Computed values

a-In–Ga–Zn–O with cation ratio In:Ga:Zn = 4:2:3, 12 non-hydroxyl O atoms (those within 4 Å of the defect) at interstitial H (charge +1; as a hydroxyl; nearest metals Zn at 2.3 Å, Zn at 2.4 Å, Zn at 2.8 Å, In at 2.9 Å and Zn at 2.9 Å)
functional: r²SCAN
remark: not checked against measurements; a learned potential made the glass; without the cell's charged background, about 0.2 eV higher per unit of positive charge
average defect-induced change in the initial-state O 1s binding energy of the same atoms: 0.10 eV

amorphous In-Zn oxide (In:Zn = 2:1), 11 non-hydroxyl O atoms (those within 4 Å of the defect) at interstitial H (charge -1; as a hydroxyl; nearest metals Zn at 2.3 Å, Zn at 2.5 Å, In at 2.7 Å, In at 2.9 Å and In at 2.9 Å)
functional: r²SCAN
remark: not checked against measurements; a learned potential made the glass; it may ionize in a larger cell; metals trap two of the electrons, and in HSE06 such forms are almost never as stable as charge +1; includes a lasting rearrangement of the glass; without the cell's charged background, about 0.2 eV higher per unit of positive charge
average defect-induced change in the initial-state O 1s binding energy of the same atoms: 0.05 eV

amorphous InGaZnO4 (a-InGaZnO4), 14 non-hydroxyl O atoms (those within 4 Å of the defect) at interstitial H (charge +1; as a hydroxyl; nearest metals Zn at 2.2 Å, Zn at 2.4 Å, In at 2.5 Å, Ga at 2.7 Å and Ga at 2.8 Å)
functional: r²SCAN
remark: not checked against measurements; a learned potential made the glass; without the cell's charged background, about 0.2 eV higher per unit of positive charge
average defect-induced change in the initial-state O 1s binding energy of the same atoms: 0.06 eV

a-In–Ga–Zn–O with cation ratio In:Ga:Zn = 1:3:6, 10 O atoms (those within 4 Å of the defect) at interstitial H (charge -1; as H on metal; nearest metals Zn at 1.6 Å, Ga at 2.4 Å, Zn at 2.8 Å, Zn at 2.9 Å and Zn at 3.0 Å)
functional: r²SCAN
remark: not checked against measurements; a learned potential made the glass; usually not the lowest form at this charge; without the cell's charged background, about 0.2 eV higher per unit of positive charge
average defect-induced change in the initial-state O 1s binding energy of the same atoms: -0.02 eV

a-In–Ga–Zn–O with cation ratio In:Ga:Zn = 1:2:1, 99 O atoms, non-defective cell, melt-quench realization 2
functional: r²SCAN
remark: not checked against measurements; a learned potential made the glass
initial-state contribution to the oxygen 1s binding-energy shift, averaged over the 13 sites bonded to 2 gallium and 1 zinc atoms and referenced to the average of all oxygen sites: 0.05 eV
initial-state contribution to the oxygen 1s binding-energy shift, averaged over the 4 sites bonded to 2 gallium and 2 zinc atoms and referenced to the average of all oxygen sites: 0.18 eV
site-averaged O 1s binding energy shift ΔEB neglecting final-state effects for the 8 atoms with a first coordination shell of 3 Ga, relative to the overall O average: 0.21 eV
initial-state contribution to the oxygen 1s binding-energy shift, averaged over the 12 sites bonded to 2 indium and 1 gallium atoms and referenced to the average of all oxygen sites: -0.02 eV
initial-state contribution to the oxygen 1s binding-energy shift, averaged over the 4 sites bonded to 2 indium and 2 gallium atoms and referenced to the average of all oxygen sites: -0.02 eV
average initial-state O 1s binding energy shift of the 8 atoms coordinated by 2 In, 1 Ga and 1 Zn relative to the overall O average: 0.10 eV

amorphous ternary oxide containing gallium and zinc in a mole ratio of 1 to 2, 11 non-hydroxyl O atoms (those within 4 Å of the defect) at interstitial H (charge -1; as a hydroxyl; nearest metals Ga at 2.3 Å, Zn at 2.3 Å, Zn at 2.4 Å, Zn at 2.6 Å and Zn at 2.7 Å)
functional: r²SCAN
remark: not checked against measurements; a learned potential made the glass; metals trap two of the electrons, and in HSE06 such forms are almost never as stable as charge +1; includes a lasting rearrangement of the glass; without the cell's charged background, about 0.2 eV higher per unit of positive charge
average defect-induced change in the initial-state O 1s binding energy of the same atoms: -0.30 eV

a-In–Ga–Zn–O with cation ratio In:Ga:Zn = 1:3:2, 13 non-hydroxyl O atoms (those within 4 Å of the defect) at interstitial H (charge +1; as a hydroxyl; nearest metals Zn at 2.4 Å, Zn at 2.5 Å, Ga at 2.6 Å, Zn at 2.7 Å and In at 2.7 Å)
functional: r²SCAN
remark: not checked against measurements; a learned potential made the glass; without the cell's charged background, about 0.2 eV higher per unit of positive charge
average defect-induced change in the initial-state O 1s binding energy of the same atoms: 0.16 eV

amorphous ternary oxide containing gallium and zinc in a mole ratio of 1 to 5, 10 O atoms (those within 4 Å of the defect) at an O vacancy (charge +2; the missing O was bonded to 4 Zn; nearest metals Zn at 1.9 Å, Zn at 2.4 Å, Zn at 2.7 Å, Zn at 2.8 Å and Ga at 3.1 Å)
functional: r²SCAN
remark: not checked against measurements; a learned potential made the glass; includes a lasting rearrangement of the glass; without the cell's charged background, about 0.2 eV higher per unit of positive charge
average defect-induced change in the initial-state O 1s binding energy of the same atoms: 0.23 eV

amorphous In-Zn oxide (In:Zn = 1:3), 12 non-hydroxyl O atoms (those within 4 Å of the defect) at interstitial H (charge -1; as a hydroxyl; nearest metals Zn at 2.2 Å, Zn at 2.4 Å, Zn at 2.4 Å, Zn at 2.4 Å and Zn at 2.4 Å)
functional: r²SCAN
remark: not checked against measurements; a learned potential made the glass; it may ionize in a larger cell; metals trap two of the electrons, and in HSE06 such forms are almost never as stable as charge +1; without the cell's charged background, about 0.2 eV higher per unit of positive charge
average defect-induced change in the initial-state O 1s binding energy of the same atoms: -0.02 eV

a-In–Ga–Zn–O with cation ratio In:Ga:Zn = 5:1:3, 12 O atoms (those within 4 Å of the defect) at an O vacancy holding one H (charge +1; as H on metal; the missing O was bonded to 3 In and 1 Zn; nearest metals Zn at 1.8 Å, In at 2.2 Å, In at 2.3 Å, In at 2.5 Å and In at 3.6 Å)
functional: r²SCAN
remark: not checked against measurements; a learned potential made the glass; without the cell's charged background, about 0.2 eV higher per unit of positive charge
average defect-induced change in the initial-state O 1s binding energy of the same atoms: 0.16 eV

GaN capped with SiO2 on its polar surfaces, model's 18 O atoms bonded to one Ga and one Si in the amorphous SiO2 in a stack
functional: PBEsol on HSE06 geometries
remark: atoms' shifts narrowly missed their lab check; one small model of the interface
site-averaged O 1s XPS binding energy shift from the mean peak position inside the amorphous SiO2 (initial-state approximation): -0.39 eV
minimum O 1s binding energy shift without final-state screening, measured from the average line inside the amorphous SiO2: -0.74 eV
highest initial-state O 1s binding energy shift with respect to the average inside the a-SiO2: 0.01 eV

amorphous ternary oxide containing indium and gallium in a mole ratio of 2 to 1, 11 O atoms (those within 4 Å of the defect) at interstitial H (charge -1; as H on metal; nearest metals In at 1.9 Å, In at 1.9 Å, In at 2.8 Å, In at 3.0 Å and In at 3.3 Å)
functional: r²SCAN
remark: not checked against measurements; a learned potential made the glass; usually not the lowest form at this charge; includes a lasting rearrangement of the glass; without the cell's charged background, about 0.2 eV higher per unit of positive charge
average defect-induced change in the initial-state O 1s binding energy of the same atoms: -0.17 eV

amorphous In-Ga-Zn oxide (In:Ga:Zn = 4:1:1), 12 non-hydroxyl O atoms (those within 4 Å of the defect) at interstitial H (charge +1; as a hydroxyl; nearest metals In at 2.4 Å, In at 2.8 Å, In at 2.8 Å, In at 2.9 Å and Ga at 3.0 Å)
functional: r²SCAN
remark: not checked against measurements; a learned potential made the glass; without the cell's charged background, about 0.2 eV higher per unit of positive charge
average defect-induced change in the initial-state O 1s binding energy of the same atoms: 0.10 eV

a-In–Ga–Zn–O with cation ratio In:Ga:Zn = 1:1:2, 11 O atoms (those within 4 Å of the defect) at an O vacancy (charge +2; the missing O was bonded to 1 In and 3 Zn; nearest metals In at 2.1 Å, Zn at 2.3 Å, Zn at 2.5 Å, Zn at 2.8 Å and Ga at 3.4 Å)
functional: r²SCAN
remark: not checked against measurements; a learned potential made the glass; without the cell's charged background, about 0.2 eV higher per unit of positive charge
average defect-induced change in the initial-state O 1s binding energy of the same atoms: 0.18 eV

amorphous ternary oxide containing indium and zinc in a mole ratio of 1 to 1, 90 O atoms, non-defective cell, melt-quench realization 3
functional: r²SCAN
remark: not checked against measurements; a learned potential made the glass
initial-state contribution to the oxygen 1s binding-energy shift, averaged over the 6 sites bonded to 2 indium and 1 zinc atoms and referenced to the average of all oxygen sites: -0.23 eV
initial-state contribution to the oxygen 1s binding-energy shift, averaged over the 23 sites bonded to 2 indium and 2 zinc atoms and referenced to the average of all oxygen sites: 0.03 eV
initial-state contribution to the oxygen 1s binding-energy shift, averaged over the 27 sites bonded to 3 indium and 1 zinc atoms and referenced to the average of all oxygen sites: 0.04 eV
site-averaged O 1s binding energy shift ΔEB neglecting final-state effects for the 8 atoms with a first coordination shell of 4 In, relative to the overall O average: 0.23 eV
initial-state contribution to the oxygen 1s binding-energy shift, averaged over the 18 sites bonded to 1 indium and 3 zinc atoms and referenced to the average of all oxygen sites: -0.09 eV
site-averaged O 1s binding energy shift ΔEB neglecting final-state effects for the 3 atoms with a first coordination shell of 4 Zn, relative to the overall O average: -0.04 eV

a-In–Ga–Zn–O with cation ratio In:Ga:Zn = 10:1:1, 14 non-hydroxyl O atoms (those within 4 Å of the defect) at interstitial H (charge +1; as a hydroxyl; nearest metals Zn at 2.2 Å, In at 2.5 Å, In at 2.6 Å, In at 2.7 Å and In at 2.9 Å)
functional: r²SCAN
remark: not checked against measurements; a learned potential made the glass; without the cell's charged background, about 0.2 eV higher per unit of positive charge
average defect-induced change in the initial-state O 1s binding energy of the same atoms: 0.08 eV